{"compound": "low quartz (silicon dioxide)", "system": "phosphorus–oxygen defect pair (P_Si–O_i), charge 0, spin 1/2, about C2 symmetry, nucleus: O with 1 P at 1.57 Å, part of the defect and with the most spin", "method": "PBEsol on HSE06 geometries", "isotropic ¹⁷O hyperfine coupling a [MHz]": -18.5, "axial ¹⁷O hyperfine coupling b (A∥ = a + 2b) [MHz]": -109, "quadrupole coupling eQVzz/h of ¹⁷O [MHz]": -7.92, "net spin on the atom (in its Voronoi cell) [electrons]": 0.690}
{"compound": "monoclinic hafnium dioxide", "system": "yttrium–vacancy defect pair (Y_Hf–Va_O), charge 0, spin 1/2, on the O site with 3 Hf at a mean 2.08 Å, about C1 symmetry, nucleus: O with 2 Hf at 2.02 to 2.04 Å and 1 Y at 2.23 Å, 3.68 Å from the atom with the most spin", "method": "r2SCAN on HSE06 geometries", "remark": "in a test radical the isotropic part was over 25% off the all-electron value", "isotropic ¹⁷O hyperfine coupling a [MHz]": -7.63, "axial ¹⁷O hyperfine coupling b (A∥ = a + 2b) [MHz]": -2.18}